Computed values

1. film of cubic ThN(100) on anti-Ruddlesden–Popper Ca4Bi2O(001): r2SCAN+rVV10 (remark: this method failed a lab check: work of separation) work of separation 0.882 J/m²
2. P2/c MgWO4(110) on Pm-3m BaSnO3(110), fit 2: r2SCAN+rVV10 work of separation 1.31 J/m², shortest distance across 1.92 Å, interface dipole 0.297 eV